First-principles data

An O atom (bonded to 1 In and 2 Ga at 1.81 to 2.07 Å) in amorphous form of InGaZnO4 (defect-free, quenched sample 6) was studied in r2SCAN (remark: such values missed their lab check; a learned potential made the glass), where its ¹⁷O quadrupole coupling C_Q (eQV_zz/h) equals 5.50 MHz and its quadrupole asymmetry parameter η equals 0.32.